Computed values

La$_{3}$NiPt (P2$_{1}$/m, monoclinic), (100) face, spin-unpolarized; r²SCAN; WF: 2.67 eV
Fe$_{2}$Al$_{3}$Si (P4mm, tetragonal), (110) face; r²SCAN; WF: 4.52 eV
orthorhombic Ti$_{3}$Sn; r²SCAN; bulk elastic modulus: 110 GPa
Ti$_{5}$N$_{2}$ (C2/c, monoclinic), (21$\bar{1}$) face; r2SCAN+rVV10; WF: 3.31 eV
orthorhombic YPdAl; r²SCAN; elastic shear modulus: 33 GPa; elastic modulus: 89 GPa
Ag$_{2}$HgSnTeS$_{3}$ (Cm, monoclinic); HSE06 with spin-orbit coupling where it matters, averaged at 300 K, over all directions; average hole effective mass (HSE06): 0.67 m_e
Ca$_{5}$Rh (Pnma, orthorhombic); r2SCAN+rVV10; net magnetic moment μ: 0.00 μB per atom
C54 titanium disilicide; the RPA on formation and cohesion (on r2SCAN's orbitals); cohesive energy in the random-phase approximation: 4.97 eV per atom